Simulation summary

When wurtzite ZnO with uncompensated vacancies on 6.25% of the O sites (stress-free, Zn48O45 cell) is calculated with r2SCAN+rVV10, the effective coordination number of zinc is 3.7, the average bond distance of Zn to its bonded neighbors is 1.968 Å, the effective coordination number of oxygen is 4.0 and the average bond distance of O to its bonded neighbors is 1.967 Å. We ran r2SCAN+rVV10 on wurtzite Al0.75Sc0.25N co-doped with Zn (8.33% of cation sites) and Ti (8.33% of cation sites) (cell and ions relaxed to zero stress, single Al28Sc12Ti4Zn4N48 SQS cell) and found that its effective coordination number of zinc is 3.9, its average bond distance of Zn to its bonded neighbors is 2.047 Å, its effective coordination number of nitrogen is 3.8 and its average bond distance of N to its bonded neighbors is 1.940 Å. We ran r2SCAN+rVV10 on zinc-doped o-HfO2 (Pbcn), dopant content 9.38% of cation sites, compensating oxygen-vacancy content 4.69% of oxygen sites (cell and ions relaxed to zero stress, single Hf29Zn3O61 SQS cell) and found that its effective coordination number of zinc is 4.7, its average bond distance of Zn to its bonded neighbors is 2.040 Å, its effective coordination number of hafnium is 5.6, its average bond distance of Hf to its bonded neighbors is 2.068 Å, its effective coordination number of oxygen is 2.9 and its average bond distance of O to its bonded neighbors is 2.068 Å. We ran r2SCAN+rVV10 on wurtzite ZnO co-doped with Li (25% of cation sites) and Sc (25% of cation sites) (cell and ions relaxed to zero stress, single Zn24Li12Sc12O48 SQS cell) and found that its effective coordination number of zinc is 3.9, its average bond distance of Zn to its bonded neighbors is 1.979 Å, its effective coordination number of lithium is 3.6, its average bond distance of Li to its bonded neighbors is 1.965 Å, its effective coordination number of scandium is 4.4 and its average bond distance of Sc to its bonded neighbors is 2.025 Å. When P21/c ZrO2 with 3.12% of the cations replaced by Zn and 3.12% by Mo (cell and ions relaxed to zero stress, single Zr30ZnMoO64 SQS cell) is calculated with r2SCAN+rVV10, the effective coordination number of zinc is 5.6, the average bond distance of Zn to its bonded neighbors is 2.131 Å, the effective coordination number of zirconium is 6.7, the average bond distance of Zr to its bonded neighbors is 2.139 Å, the effective coordination number of molybdenum is 5.9 and the average bond distance of Mo to its bonded neighbors is 1.956 Å. When zinc blende ZnO with uncompensated vacancies on 2.08% of the O sites (Zn48O47 supercell, cell shape and volume relaxed to zero stress) is calculated with r2SCAN+rVV10, the effective coordination number of zinc is 3.9, the average bond distance of Zn to its bonded neighbors is 1.966 Å, the effective coordination number of oxygen is 4.0 and the average bond distance of O to its bonded neighbors is 1.966 Å. When wurtzite ZnO doped with 25% Cd on the cation sites (cell and ions relaxed to zero stress, single Zn36Cd12O48 SQS cell) is calculated with r2SCAN+rVV10, the effective coordination number of zinc is 4.0, the average bond distance of Zn to its bonded neighbors is 1.972 Å, the effective coordination number of cadmium is 4.0, the average bond distance of Cd to its bonded neighbors is 2.177 Å, the effective coordination number of oxygen is 3.8 and the average bond distance of O to its bonded neighbors is 2.004 Å. When wurtzite ZnO with Be on 8.33% of the cation sites ((0001) film at -1% biaxial strain, one quasi-random Zn44Be4O48 cell) is calculated with r2SCAN+rVV10, the effective coordination number of zinc is 4.0, the average bond distance of Zn to its bonded neighbors is 1.958 Å, the effective coordination number of beryllium is 4.0, the average bond distance of Be to its bonded neighbors is 1.681 Å, the effective coordination number of oxygen is 3.8 and the average bond distance of O to its bonded neighbors is 1.914 Å. We ran r2SCAN+rVV10 on (Na, Ga) co-doped layered hexagonal ZnO with 25% Na and 25% Ga on the cation sites, layers held flat (cell and ions relaxed to zero stress, single Zn24Na12Ga12O48 SQS cell) and found that its effective coordination number of zinc is 4.3, its average bond distance of Zn to its bonded neighbors is 2.021 Å, its effective coordination number of sodium is 4.7, its average bond distance of Na to its bonded neighbors is 2.241 Å, its effective coordination number of gallium is 4.3 and its average bond distance of Ga to its bonded neighbors is 1.916 Å. We ran r2SCAN+rVV10 on zincblende ZnO with 50% Ca cation substitution (cell and ions relaxed to zero stress, single Zn24Ca24O48 SQS cell) and found that its effective coordination number of zinc is 4.0, its average bond distance of Zn to its bonded neighbors is 1.990 Å, its effective coordination number of calcium is 4.0, its average bond distance of Ca to its bonded neighbors is 2.220 Å, its effective coordination number of oxygen is 3.7 and its average bond distance of O to its bonded neighbors is 2.073 Å. We ran r2SCAN+rVV10 on wurtzite ZnO co-doped with Li (16.7% of cation sites) and Al (16.7% of cation sites) (cell and ions relaxed to zero stress, single Zn32Li8Al8O48 SQS cell) and found that its effective coordination number of zinc is 3.8, its average bond distance of Zn to its bonded neighbors is 1.956 Å, its effective coordination number of lithium is 3.7, its average bond distance of Li to its bonded neighbors is 1.935 Å, its effective coordination number of aluminum is 3.9 and its average bond distance of Al to its bonded neighbors is 1.782 Å. When rock salt ZnO with Mg on 25% of the cation sites (stress-free, one quasi-random Zn36Mg12O48 cell) is calculated with r2SCAN+rVV10, the effective coordination number of zinc is 6.0, the average bond distance of Zn to its bonded neighbors is 2.126 Å, the effective coordination number of magnesium is 6.0, the average bond distance of Mg to its bonded neighbors is 2.103 Å, the effective coordination number of oxygen is 6.0 and the average bond distance of O to its bonded neighbors is 2.120 Å. We ran r2SCAN+rVV10 on ZrO2 (polar orthorhombic Pca2₁) doped with Zn on 3.12% of the cation sublattice and charge-balanced by vacancies on 1.56% of O sites ((111) film, -2% epitaxial strain, one Zr31ZnO63 SQS supercell) and found that its effective coordination number of zinc is 4.9, its average bond distance of Zn to its bonded neighbors is 2.066 Å, its effective coordination number of zirconium is 6.7, its average bond distance of Zr to its bonded neighbors is 2.130 Å, its effective coordination number of oxygen is 3.4 and its average bond distance of O to its bonded neighbors is 2.128 Å. When zincblende ZnO with 8.33% Be cation substitution (cell and ions relaxed to zero stress, single Zn44Be4O48 SQS cell) is calculated with r2SCAN+rVV10, the effective coordination number of zinc is 4.0, the average bond distance of Zn to its bonded neighbors is 1.963 Å, the effective coordination number of beryllium is 4.0, the average bond distance of Be to its bonded neighbors is 1.687 Å, the effective coordination number of oxygen is 3.8 and the average bond distance of O to its bonded neighbors is 1.921 Å. We ran r2SCAN+rVV10 on zincblende ZnO with 33.3% Ca cation substitution (cell and ions relaxed to zero stress, single Zn32Ca16O48 SQS cell) and found that its effective coordination number of zinc is 4.0, its average bond distance of Zn to its bonded neighbors is 1.981 Å, its effective coordination number of calcium is 4.0, its average bond distance of Ca to its bonded neighbors is 2.214 Å, its effective coordination number of oxygen is 3.7 and its average bond distance of O to its bonded neighbors is 2.029 Å. When titanium-doped zinc blende ZnO, 2.08% of cation sites, with vacancy compensation on 2.08% of cation sites (cell and ions relaxed to zero stress, single Zn46TiO48 SQS cell) is calculated with r2SCAN+rVV10, the effective coordination number of zinc is 4.0, the average bond distance of Zn to its bonded neighbors is 1.963 Å, the effective coordination number of titanium is 3.9, the average bond distance of Ti to its bonded neighbors is 1.830 Å, the effective coordination number of oxygen is 3.9 and the average bond distance of O to its bonded neighbors is 1.959 Å. We ran r2SCAN+rVV10 on wurtzite Zn0.67Mg0.33O with Ge on 2.08% of the cation sites and compensating vacancies on 2.08% of the cation sites (stress-free, one quasi-random Zn30Mg16GeO48 cell) and found that its effective coordination number of zinc is 4.0, its average bond distance of Zn to its bonded neighbors is 1.968 Å, its effective coordination number of magnesium is 4.0, its average bond distance of Mg to its bonded neighbors is 1.962 Å, its effective coordination number of germanium is 4.0 and its average bond distance of Ge to its bonded neighbors is 1.779 Å.